Simulation summary

We ran LAK on r2SCAN geometries on an O atom (bonded to 3 Ga; 3.94 Å from the defect) at interstitial H (charge -1; as H on metal; nearest metals Zn at 1.8 Å, In at 1.9 Å, Ga at 2.6 Å, Zn at 2.7 Å and Ga at 3.4 Å) in low-density amorphous structure of InGaZnO4 at 5.53 grams per cubic centimetre (remark: such values missed their lab check; a learned potential made the glass; usually not the lowest form at this charge) and found that its ¹⁷O QCC (C_Q) is 4.53 MHz.